Simulation summary

| Compound | Space group | Case | Theory | Remark | Result |
|---|---|---|---|---|---|
| Hf2Ta3Si4(1 0 0) | #14 | 12.8 Å film | HISS | doubtful: it includes the strain energy of another functional's geometry | surface energy 2.14 J/m² |
| Hf3RhCo2 | #123 | - | MVS | - | density of states within about 0.4 eV of the Fermi level 0.634 states/eV per atom; spin polarisation near the Fermi level 32.28 % |
| Ni3Au2CuSn6(10-10) | #162 | 12.2 Å film | N12 | - | work function 4.15 eV |
| NbWCrN3 | Cm | neutral W vacancy, 24-atom cell | HSE12s | - | net spin moment of the cell 0.004 μB; largest spin moment on one atom 2.607 μB |
| Pd8AgZn2 | #71 | - | r²SCAN+SOC | - | energy of formation -0.20 eV per atom |
| Sr2P | R-3m | (11-20) surface, 8.8 Å film | MS-B86bl | - | ionization potential 2.25 eV |
| Zn3Se2Te | #156 | neutral interstitial Cu (Cu_i), 24-atom cell, from the pure elements | DFT-r2SCAN | - | defect formation energy 2.57 eV |
| Rb2CaSn2Se4 | #12 | - | DFT-PBEsol | - | volume 31.0 Å³ per atom |